{"formula": "unsupported (101) nanosheet comprising 6 cationic layers of orthorhombic Pca21-Hf0.5Zr0.5O2", "case": "polar axis c, Hf and Zr in alternate planes, 1×2 cell, with 1 × (O²⁻ added on the positive face and O²⁻ taken off on the negative face) per 74 Å² cell", "xc": "one-shot HSE06 on r2SCAN+rVV10 orbitals and geometries", "remark": "not checked against measurements; the k-mesh can miss a band edge", "IE (positive polar face) [eV]": 7.50, "ionisation energy at the polarisation's negative face [eV]": 6.91, "Eea (positively polarised face) [eV]": 2.40, "E_vac − E_CBM at the negative polar face [eV]": 1.81, "computed Eg (counting any surface states) [eV]": 5.1}
{"formula": "a free-standing (111) film of 5 cation layers cut from polar orthorhombic (Pca21) HfO2", "case": "polar axis c, with 1 × (F⁻ added on the positive face and H⁺ added on the negative face) per 45 Å² cell", "xc": "one-shot HSE06 on r2SCAN+rVV10 orbitals and geometries", "remark": "not checked against measurements; sensitive to the arrangement of H; the k-mesh can miss a band edge", "IE (positive polar face) [eV]": 8.38, "ionisation energy at the polarisation's negative face [eV]": 6.95, "Eea (positively polarised face) [eV]": 2.49, "E_vac − E_CBM at the negative polar face [eV]": 1.06, "computed Eg (counting any surface states) [eV]": 5.9}